With HSE06, we obtain for a (001) slab of NaGdO2 [I41/amd] (O-terminated, with NaGd beneath, from the bulk band edges) a valence band maximum below the vacuum level of 5.27 eV.

With r2SCAN, we obtain for a (001) slab of CaPtSi3 [I4mm] (Ca-terminated, with Si beneath) a WF of 2.32 eV.

Calculations on Al on Zr's site in ZrTiO4 [P2/c] (in the growth that favours it most) with r2SCAN with HSE06 band edges (remark: further charges may be stable) yield a midgap formation energy of 1.60 eV.

With r2SCAN with HSE06 band edges, we obtain for vanadium substituting for Nb in Sr2NbN3 [C2/c] (remark: further charges may be stable) a 0–0 transition energy for hole capture starting from charge state -1 of 2.99 eV, a Franck–Condon shift for hole capture at charge -1 of 0.40 eV, a mean energy of the phonons coupled to hole capture by a centre of charge -1 of 75 meV, a Huang–Rhys factor (lower bound) for hole capture in the -1 charge state of 5.3, a classical activation barrier to radiationless hole capture at a centre of charge -1 of 4.24 eV and an emission peak energy for radiative hole capture in charge state -1 of 2.59 eV.

Calculations on N_O in Sr2BiV3O11 [P-1] (site 2i at 0.47 0.66 0.41) with HSE06 yield a (3+/2+) CTL above the VBM of 0.91 eV, a (3+/2+) CTL below the CBM of 3.13 eV, a (2+/+) CTL above the VBM of 1.65 eV, a (2+/+) CTL below the CBM of 2.40 eV, a (+/-) CTL above the VBM of 1.88 eV and a (+/-) CTL below the CBM of 2.17 eV.

Calculations on Li_Cd in wurtz-stannite Li2CdSiS4 (in the growth that favours it most) with r2SCAN with HSE06 band edges yield an energy of formation for net charge +1 with the electron chemical potential at the VBM of 0.84 eV, an energy of formation for net charge 0 with the electron chemical potential at the VBM of 0.93 eV and an energy of formation for net charge -1 with the electron chemical potential at the VBM of 1.82 eV.

With r2SCAN with HSE06 band edges, we obtain for Ta_Ti in BaTiF6 [R-3m] (remark: further charges may be stable) a (+/0) CTL above the VBM of 5.16 eV and a (+/0) CTL below the CBM of 1.55 eV.

With r2SCAN, we obtain for the (110) surface of Fe5Ga3 [Cmmm] (ending in half a plane of FeGa over FeGa and 2 Fe) a WF of 4.50 eV.

Calculations on Cu2TiSe3 [P21/m] with r2SCAN+rVV10 yield an exfoliation energy of 19.5 meV/Å^2, an energy cost per atom of exfoliating a layer of 64 meV per atom, a monolayer IP of 5.12 eV and a χ (monolayer) of 4.80 eV.

With r2SCAN with HSE06 band edges, we obtain for Sn on Ta's site in SnTa2O6 [C2/c] (remark: further charges may be stable) a (0/-) CTL above the VBM of 0.61 eV and a (0/-) CTL below the CBM of 2.42 eV.

With r2SCAN with HSE06 band edges, we obtain for Be_B in Cs3B6H12Se4Br [P63mc] (site 6c at 0.44 0.56 0.67, in equilibrium with the phases into which the crystal would decompose) (remark: further charges may be stable) an energy of formation for net charge +1 with the electron chemical potential at the VBM of 0.53 eV and an energy of formation for net charge -1 with the electron chemical potential at the VBM of 4.83 eV.

With HSE06, we obtain for a (001) slab of Ba2SnTe2S2 [P21/m] (Ba-terminated, with Te beneath, from the bulk band edges) a valence band maximum below the vacuum level of 3.84 eV.

Calculations on F on O's site in Sr2ScGaO5 [Ima2] (site 8c at 0.01 0.75 0.25, in the growth that favours it most) with r2SCAN with HSE06 band edges yield an energy of formation for net charge +1 with the electron chemical potential at the VBM of -2.43 eV and an energy of formation for net charge -1 with the electron chemical potential at the VBM of 5.76 eV.

With r2SCAN, we obtain for Zr migration by the vacancy mechanism in HfO2 [Pca21] (polar orthorhombic, on Hf's site, paired with a vacancy of Hf, charge -4) (remark: The r2SCAN search in 96 sites also met a path whose top is at only about 2.3 eV) a migration barrier in the (0 1 0) plane of 2.77 eV, a maximum E_saddle among steps that move the dopant of 2.73 eV and an upper limit on E_mig for 3D diffusion of 4.10 eV.

With r2SCAN+rVV10, we obtain for a (110) slab of Ca4Sb2S [I-42d] (terminated by Ca (out of CaSb), with Ca, Sb (out of CaSb) and S beneath) a Δz of surface Ca (positive away from the slab center) of -0.97 Å.

With r2SCAN with HSE06 band edges, we obtain for As on Se's site in CuGa2AsSe2 [I-4m2] (remark: further charges may be stable) an unpaired electron count at charge 0 of 1 and an unpaired electron count at charge -1 of 0.00.